detailed balance with unit sticking on optB88-vdW//rev-vdW-DF2 gives CpH adsorbed on Al-terminated Ni2Al3(10-11) (remark: the same calculation in rev-vdW-DF2 missed its lab check on binding energies) a log10 of the desorption rate constant in s⁻¹ at 200 °C of -3.0, a log10 of the desorption rate constant in s⁻¹ at 300 °C of 0.7 and a log10 of the desorption rate constant in s⁻¹ at 400 °C of 3.2.

HSE06 on r2SCAN geometries predicts that a Zn atom (bonded to 4 O at 1.90 to 2.01 Å) in amorphous Ga-Zn-O with Ga:Zn = 1:1 (defect-free, quenched sample 3) (remark: such values missed their lab check; a learned potential made the glass) has a ⁶⁷Zn quadrupolar coupling constant C_Q of 18.4 MHz.

r²SCAN gives substitutional Zn on an Al site near the amorphous Al2O3/amorphous InGa3Zn2O8 interface (0.2 Å into the amorphous InGa3Zn2O8 from interface 1, at a site bonded to 5 O) (remark: one site in one model; shallow levels aren't counted) an equilibrium charge state for E_F = E_VBM of a-InGa3Zn2O8 of 0.00 e and a most stable charge state when E_F lies at the CBM of a-InGa3Zn2O8 of -1 e.

harmonic transition-state theory on optB88-vdW//rev-vdW-DF2 predicts that the C54-TiSi2(111) surface step SiH2Cl2(a) → SiH2Cl(a) + Cl(a) (Si-terminated, 4.4 CH3CH(CH3)O/nm² preadsorbed) (1.36 nm² cell) (remark: the same calculation in rev-vdW-DF2 missed its lab check on clean surfaces' barriers; the layer has a lower arrangement that the search missed; the surface itself rearranges; counts from the reactant's rearranged layer; the top may be too high, as its layer is in a higher form than the reactant's; the search may have missed a lower arrangement of the layer; getting through the layer probably has a higher barrier) has a log10 γ (reaction probability per gas-phase collision with the surface, no blocking by the layer, 300 °C) of -13.8.

r²SCAN gives Ga-site Zn complexed with O-site S in β-Ga2O3 (charge -1, on the O site with 3 Ga at 1.84 to 1.94 Å and the Ga site with 4 O at 1.84 to 1.87 Å) an O Bader charge (mean of 3 atoms, 2.4 Å from defect centre) of -1.29 e, a Ga Bader charge (mean of 2 atoms, 2.9 Å from defect centre) of 1.87 e, an O Bader charge (mean of 2 atoms, 3.0 Å from defect centre) of -1.30 e, a Ga Bader charge (mean of 2 atoms, 3.1 Å from defect centre) of 1.91 e, a Ga Bader charge (mean of 2 atoms, 3.7 Å from defect centre) of 1.91 e and an O Bader charge (mean of 3 atoms, 3.8 Å from defect centre) of -1.31 e.

PBE0-D3(BJ) on r2SCAN+rVV10 geometries predicts that the reaction Si-O + NH3 → Si-NH2 + H-O of one molecule with one Si-O bond in a-Hf2Si2O5N2 (at one 1.6 Å bond picked as typical, with the attacked Si bonded to 2 O and 2 N, and the leaving O to 1 Si and 2 Hf at angles of 94° and 154° to the bond) (remark: a learned potential made the glass) has a calculated Γ-point band gap of the cell before the molecule is introduced of 4.96 eV, a calculated HOMO–LUMO gap of the reactant-complex cell at Γ of 5.19 eV and a calculated zone-centre energy gap of the cell at the product geometry of 5.05 eV.

r²SCAN gives a H interstitial complexed with Si-site Al in β-CSi (3C polytype, charge 0, Cs symmetry, atom: the defect's H, with 1 C and 1 Al as neighbours) an angle at the hydrogen atom between its bonds to C and Al of 110 deg.

r²SCAN predicts that Sr-doped antipolar o-Hf0.5Zr0.5O2 (Pbca), Sr on 3.12% of cation sites, 1.56% compensating and 1.56% uncompensated V_O as fractions of O sites (stress-free, one quasi-random Zr16Hf15SrO62 cell) (remark: not checked against measurements) has a total energy relative to the ferroelectric orthorhombic phase (Pca21) of -17.0 meV per formula unit.

RPBE//r2SCAN+rVV10 gives the reaction Ga* + F* + H(Me2amd)(g) → Ga(Me2amd)* + HF(g) (Me2amd = N,N'-dimethylacetamidinate) at a top Ga atom (originally bonded to 3 N and 3 F) on GaN(0001) with 0.75 ML F (relative to top-layer Ga) (1.40 nm² cell) (remark: not checked against measurements; the polar slab has an unscreened field) a ΔE_rxn for the ligand-uptake step of -0.82 eV.

r2SCAN + transition-state theory predicts that an O vacancy capturing one H in amorphous Sn-Zn-O (Sn:Zn = 1:2) (mean over sites) (remark: a learned potential made the glass; not checked against measurements) has a log10 of the hop rate (s⁻¹) for the lowest-barrier jump of metal-bound H to form a hydroxyl, charge state +1, 100 °C of 1.5, a log10 of the hop rate (s⁻¹) for the lowest-barrier jump of metal-bound H to form a hydroxyl, charge state +1, 250 °C of 4.8 and a log10 of the hop rate (s⁻¹) for the lowest-barrier jump of metal-bound H to form a hydroxyl, charge state +1, 400 °C of 6.7.

binary-encounter-Bethe (BEB) theory on G0W0 levels//ωB97X-D3(BJ) predicts that gaseous C2F5CH2OH (name: 2,2,3,3,3-pentafluoro-1-propanol) (remark: not checked against measurements) has a σ_ion (total, electron impact, 12 eV) of 0.00684 Å², a σ_ion (total, electron impact, 15 eV) of 0.271 Å², a σ_ion (total, electron impact, 20 eV) of 1.78 Å², a σ_ion (total, electron impact, 30 eV) of 5.68 Å², a σ_ion (total, electron impact, 50 eV) of 10.2 Å² and a σ_ion (total, electron impact, 70 eV) of 12.1 Å².

ωB97M-V//ωB97X-D3(BJ) predicts that gaseous SiMe3(hfac) (name: (hexafluoroacetylacetonato)trimethylsilane) has a C 2p character of the orbital vacated on vertical ionization of 58 %, an O 2p character of the orbital vacated on vertical ionization of 35 % and an rms radius of the hole orbital for vertical ionization of 1.9 Å.

r²SCAN gives a H interstitial complexed with a missing O atom in α-quartz GeO2 (charge -1, C2 symmetry, local vibrational mode: the highest of 4, mainly a stretch of O-H) (remark: the structure may be metastable in r2SCAN) an anharmonic fundamental wavenumber without mode coupling of 3518 cm-1, a first overtone ν_02 (anharmonic) of 6868 cm-1, an anharmonic fundamental ν_01 after H → D isotopic substitution of 2591 cm-1, a frequency ratio r = ω_H/ω_D including anharmonicity of 1.358 and a relative anharmonic correction to the harmonic frequency of -4.4 %.

DD-r2SCAN predicts that a F interstitial complexed with Zr-site Ti in baddeleyite (O2Zr) (in its lowest form at each charge) (remark: not checked against measurements) has a transition level ε(1-/2-) measured from the VBM of 4.22 eV, a rate of change with pressure of E_T − E_V for the (-1/-2) level of 27 meV/GPa and a pressure dependence of the (-1/-2) level depth below E_C, d(E_C − E_T)/dP of -25 meV/GPa.

r²SCAN gives Al-site Cu in rhombohedral AlLaO3 (charge -2) (remark: such values missed their lab check, which had only other elements) an average initial-state La 3d core-level shift (CLS, binding-energy scale) from pristine bulk for 6 atoms in the shell 3.2 Å from the defect center, lower in value of the shell's 2 environments of -0.35 eV, an initial-state ΔE_B(La 3d) w.r.t. perfect crystal (avg. of 2 atoms at r = 3.2 Å from defect center, higher-valued of 2 site types at this r) of -0.26 eV and an initial-state chemical shift of the Al 2p binding energy with respect to the defect-free host, averaged over 3 atoms located 3.9 Å from the center of the defect of -0.43 eV.

PBEsol ΔSCF on r2SCAN+rVV10 geometries predicts that a surface Hf atom (bonded to 6 O, and to Cl of the adsorbate; 1.1 Å below the adsorbate-free surface's top heavy atom) beside intact adsorbed AlCl3 on (001)-oriented monoclinic HfO2 after surface hydroxylation (7.6 × 10¹⁴ OH/cm² in bridging sites) (coverage 0.95 per nm²) (remark: its lab check passed, but had no case like this; its calibration, in a metal, may not carry over; at best metastable, as a reacted form is lower; less sure for a transition metal in a compound) has a BE(Hf 4f7/2) relative to E_vac of the surface prior to adsorption (single-line experimental calibration) of 21.40 eV.

r²SCAN predicts that interstitial H in Cu2O (Pn-3m) (charge +1, Cs symmetry, atom: the defect's H, with 1 O as neighbours) (remark: the structure may be metastable in r2SCAN) has an on-site force constant along the stiffest axis (all other atoms fixed) of 41.0 eV/Å², a second-largest eigenvalue of the single-atom Hessian (all other atoms frozen) of 2.74 eV/Å², a self-force constant along the softest principal axis with the rest of the lattice frozen of 2.55 eV/Å² and a ΔZPE (H − D, harmonic approximation) of 89 meV.

HISS gives model 2 of the a-HfO2/a-SiO2 interface with a nearby O vacancy and added F (0.3 Å into the amorphous HfO2 from interface 1) (remark: one site in one model; shallow levels aren't counted) a charge state stable throughout the band gap of amorphous HfO2 of 1 e.

r2SCAN+rVV10 gives the reaction CH3* + H* → CH4(g) (recombinative desorption) at two neighbouring top atoms (C-CH3 and C-H) on diamond(111) otherwise covered with H (0.88 nm² cell) a TS bond length of the new C-H bond of 1.43 Å, a C-C distance at the transition state (a bond that the reaction breaks) of 3.64 Å, a TS bond length of the scissile C-H bond of 1.30 Å and a lower bound for the imaginary frequency ν‡ at the saddle point of 1403 cm-1.

r²SCAN gives an O atom (bonded to 3 In and 1 Zn; 3.07 Å from the defect) at interstitial H (charge -1; as H on metal; nearest metals In at 1.9 Å, In at 2.0 Å, In at 2.8 Å, Zn at 3.0 Å and In at 3.2 Å) in amorphous In-Zn-O with In:Zn = 5:1 (remark: not checked against measurements; a learned potential made the glass; usually not the lowest form at this charge; includes a lasting rearrangement of the glass; without the cell's charged background, about 0.2 eV higher per unit of positive charge; with the core hole its sign may differ) an O 1s binding energy shift in the initial-state approximation, relative to the O mean in the pristine film of -0.72 eV and an O 1s BE shift (initial state only, same atom, defective minus pristine) of -0.03 eV.

DD-r2SCAN predicts that a H interstitial complexed with B-site Be in cubic AsB (in its lowest form at each charge) (remark: not checked against measurements) has a relaxation volume of the defect with charge 0 of 9.6 Å^3, a minimum dE_f/dε over defect orientations for biaxial tensile strain in the (001) plane, charge state 0 of -139 meV/%, a (dE_f/dε_∥)_max over orientations, (001) biaxial strain, tension positive, q = 0 of -124 meV/%, a strain sensitivity of the defect formation energy under [110] uniaxial tensile stress, signed minimum over orientations (q = 0) of -74 meV/% and a strain derivative of the defect formation energy for uniaxial stress along [110] (tensile strain positive), charge state 0, maximum over defect orientations of -49 meV/%.

B3LYP-D4/C-PCM with no outer waters predicts that the [Mg(C2O4)(OH)(H2O)3]⁻ anion in water (octahedral, singlet, ligand bound by 2 carboxyl O; ligand, in any protonation state: oxalate) has a highest harmonic frequency of 3841 cm-1.

LAK on r2SCAN geometries predicts that an O atom (bonded to 1 In, 1 Ga and 2 Zn; 2.89 Å from the defect) at an O vacancy holding two H (charge +2; as one H on metal and a hydroxyl; the missing O was bonded to 2 Ga and 2 Zn; nearest metals Zn at 1.5 Å, Ga at 1.9 Å, Zn at 2.2 Å, Ga at 2.3 Å and Ga at 3.3 Å) in amorphous In-Ga-Zn oxide (In:Ga:Zn = 1:3:2) (remark: such values missed their lab check; a learned potential made the glass) has a C_Q(¹⁷O) of -2.96 MHz.

rev-vdW-DF2 predicts that parallel bilayer WGe2N4 sliding AbBcBbA BcCaCcB → AbBcBbA CaAbAaC (sites lettered from the bottom, anions in capitals) (sites lettered from the bottom, anions in capitals) (remark: the same calculation in r2SCAN+rVV10 missed its lab check) has a shear domain wall width (Frenkel-Kontorova model) of 6.45 nm.